Simulation summary

Calculations on the reaction Ga-O + NH3 → Ga-NH2 + H-O of one molecule with one Ga-O bond in amorphous InGaZnO4 (at one 1.91 Å bond picked for a low transition state, with the attacked Ga bonded to 5 O, and the leaving O to 2 Ga and 1 In at angles of 104° and 105° to the bond) with r²SCAN+rVV10 (remark: a learned potential made the glass; other bonds change too; rough, as the saddle's unstable mode wasn't resolved) yield a zero-point correction to the transition-state energy (relative to the free gas and the empty glass) of 0.10 eV. With r²SCAN on HSE06 geometries, we obtain for the Ba$_\text{Hf}$–S$_\text{O}$ pair in monoclinic HfO$_2$ (space group P2$_1$/c) (charge -1, spin 1/2, on the O site with 3 Hf at a mean 2.08 Å, about C1 symmetry, nucleus: Ba with 6 O at 2.36 to 2.61 Å and 1 S at 2.97 Å, part of the defect, 2.97 Å from the atom with the most spin) (remark: this charge is never the stable one; the isotropic part lacks core polarization) an isotropic ¹³⁷Ba hyperfine coupling a of 54.7 MHz and an axial ¹³⁷Ba hyperfine coupling b (A∥ = a + 2b) of 20.0 MHz.